Calculated properties

* W substituted on the Al site at the Al$_3$Sc (L1₂) Σ3 (112)[1$\bar{1}$0] symmetric tilt boundary, 0.61 solutes per nm² of boundary: PBEsol (remark: not checked against measurements) segregation energy relative to the equivalent site in bulk Al$_3$Sc (negative if bound), most stable site -0.50 eV